First-principles data

Crystal  System  Functional  Remark  Out-of-plane electric field in the film (negative if it opposes the polarization) [MV/cm]
a shorted capacitor of tetragonal (P4mm) PbTiO3 (001) between SrO-ended SrRuO3(001) electrodes  17 cation planes thick, ending in TiO2, cubic perovskite SrRuO3 strained to fit the film, abrupt single-domain model, with Hf in place of all the outermost cations at its top interface, polarized toward the top interface  TASK on r2SCAN+rVV10 geometries  not checked against measurements; sensitive to spin; a band edge is near the Fermi level in r2SCAN+rVV10, so carriers may spill into the film  -5.1